{"formula": "L12 HfPt3", "sg": "Pm-3m", "xc": "r²SCAN", "shear modulus of elasticity [GPa]": 119, "Young's modulus [GPa]": 309}
{"formula": "TaCo3Ru4", "sg": "Im-3m", "xc": "r²SCAN", "shear modulus of elasticity [GPa]": 101, "Young's modulus [GPa]": 264}
{"formula": "Cu2NiCl6", "sg": "C2/m", "xc": "r2SCAN+U", "shear modulus of elasticity [GPa]": 11, "Young's modulus [GPa]": 27}
{"formula": "Hf3GeO8", "sg": "I-42m", "xc": "r²SCAN", "shear modulus of elasticity [GPa]": 53.7, "Young's modulus [GPa]": 149}
{"formula": "Y3Fe7Os2", "sg": "R-3m", "xc": "r²SCAN", "shear modulus of elasticity [GPa]": 53, "Young's modulus [GPa]": 136}
{"formula": "MnFe3In3GaO12", "sg": "P63/mmc", "xc": "r2SCAN+U", "shear modulus of elasticity [GPa]": 74, "Young's modulus [GPa]": 197}
{"formula": "NiFeO(PO4)", "sg": "Pnma", "xc": "r2SCAN+U", "shear modulus of elasticity [GPa]": 62, "Young's modulus [GPa]": 165}
{"formula": "Li3CaCuTe3", "sg": "R3m", "xc": "r2SCAN+rVV10", "shear modulus of elasticity [GPa]": 23, "Young's modulus [GPa]": 57}